Task: estimate the HSE06+D3 result for orthorhombic C4H6O2 (space group Fdd2, No. 43) (at 4 GPa) (remark: doubtful).
Answer: reciprocal of the direction-averaged inverse hole effective mass 3.715 mₑ

Task: estimate the PBEsol result for Cd5ZnS3Se3 (space group P3m1) (-0.75% biaxial strain in the (10-10) plane).
Answer: cell volume per atom 25 Å³ per atom

Task: estimate the HSE06 result for monoclinic InGa4P4Sb (space group Cm, No. 8).
Answer: theoretical minimum vertical band gap 1.471 eV

Task: estimate the PET-OMat-S (machine-learned potential) result for tetragonal CdSnBi2 (space group P4/mmm, No. 123).
Answer: elastic modulus C44 5.85 GPa and ν_VRH 0.413

Q: What does PBEsol give for ZnCd3Te4 (space group Pm-3m) (remark: without LO-TO splitting)?
A: The top zone-centre optical mode is 137 1/cm.

Task: estimate the r²SCAN result for tetragonal Ta5Pd (space group P4/mmm, No. 123).
Answer: theoretical electronic band gap 0.0 eV

Task: estimate the MS-B86bl result for rhombohedral CdHfF6 (space group R-3, No. 148).
Answer: theoretical electronic band gap 6.4 eV

Task: estimate the r²SCAN result for orthorhombic MoRu2Co (space group Cmcm, No. 63).
Answer: theoretical electronic band gap 0.0 eV

Q: What does PBEsol give for SrCaIr2Al6 (space group Amm2)?
A: The average DOS within approximately ±0.2 eV of the Fermi level is 0.519 states/eV per atom.

Task: estimate the mTASK result for AuScO2 (space group R-3m).
Answer: electron band mass 0.63 mₑ

Q: What does PBEsol+DMFT give for tetragonal RuIn3 (space group P4_2/mnm, No. 136) (+3% biaxial strain in the (110) plane)?
A: The maximum long-time d-shell magnetic moment in the paramagnetic phase is 0.074 Bohr magnetons and the largest instantaneous d-shell magnetic moment is 1.463 Bohr magnetons.

Task: estimate the LDA result for cubic Cs2RuF6 (space group Fm-3m, No. 225) (remark: doubtful: it includes the strain energy of another functional's geometry).
Answer: formation energy -2.6 eV/atom